Na2BaTa2O7 (sodium barium tantalum oxide) (#139) by r²SCAN → net magnetic moment 0.00 μB/atom